Rb$_2$PtTe$_2$ [Immm, no. 71]; DFT (PBEsol); calculated bandgap energy: 0.82 eV
Fe$_6$Co$_4$NiPt [C2/m, no. 12]; PBEsol+DMFT; calculated bandgap energy: 0.00 eV
NaBaBi [P4/nmm, no. 129]; DFT (PBEsol); calculated bandgap energy: 0.27 eV
Sr$_3$Ca$_3$GeO$_8$ [C2/m, no. 12], (001) in-plane biaxial strain of -1.5%; DFT (PBEsol); calculated bandgap energy: 1.99 eV